Computed values

[r2SCAN+rVV10] 3R-MoSe₂: volume = 20.7 Å3/atom
[LDA] SnS₂ [I4̄2d]: cell length a = 5.357 Å, c-axis length = 10.43 Å, density = 4.055 g/cm3, mean distance to the closest neighbouring atom = 2.396 Å, shortest S nearest-neighbour distance = 2.396 Å, first-shell S bond distance (max.) = 2.396 Å; vs experimental value: SnS2 (α): density = 4.5 g/cm³